Calculated properties

With transition-state theory on rev-vdW-DF2//r2SCAN+rVV10, we obtain for the reaction N-H* + Ru(EtCp)2 → N-Ru(EtCp)* + EtCpH (Ru(EtCp)2 = bis(ethylcyclopentadienyl)ruthenium) at a full inhibitor layer of hexafluoroacetylacetone (enol) (bound by Hhfac + NH2* → C5HO2F6* + NH3; 1.7 per nm²) on non-crystalline Si3N4 with 4.3 surface NH2 and 4.3 surface NH per square nanometer (1.16 nm² cell, gas at 10 Pa) (remark: not checked against measurements; its edge-sharing tetrahedra may be unusually reactive; one patch of a glass that a learned potential made; the slab has a lower form; with estimated vibrations) an Arrhenius activation energy at 250 °C, relative to the adsorbed state of 3.09 eV, a log10[k(250 °C)/s⁻¹] for the adsorbed precursor state reacting of -16.9, a log10 of the back-reaction rate constant in s⁻¹ at 250 °C of 8.7, an Arrhenius activation energy for product desorption into the gas phase at 250 °C of 1.18 eV, a log10 of the desorption rate constant of the gaseous product in s⁻¹ at 250 °C of 7.0 and a log10 of the probability of reaction per gas-surface collision at 250 °C of -32.4.

With transition-state theory on ωB97M-V//r2SCAN+rVV10, we obtain for the reaction O-H* + RuCp2 → O-Ru(C5H5)* + CpH (RuCp2 = bis(cyclopentadienyl)ruthenium) at a full inhibitor layer of trimethoxy(propyl)silane (bound by Si(nPr)(OMe)3 + H* → SiC5H13O2* + CH4O; 2.8 per nm²), less one molecule per cell, on a-SiO2 (4.1 OH/nm²) (1.45 nm² cell, gas at 10 Pa) (remark: not checked against measurements; one patch of a glass that a learned potential made; the slab has a lower form; with estimated vibrations) an Arrhenius activation energy at 250 °C, relative to the adsorbed state of 2.62 eV, a log10[k(250 °C)/s⁻¹] for the adsorbed precursor state reacting of -13.6, a log10 of the back-reaction rate constant in s⁻¹ at 250 °C of 4.1, an Arrhenius activation energy for product desorption into the gas phase at 250 °C of 0.80 eV, a log10 of the desorption rate constant of the gaseous product in s⁻¹ at 250 °C of 10.3 and a log10 of the probability of reaction per gas-surface collision at 250 °C of -23.2.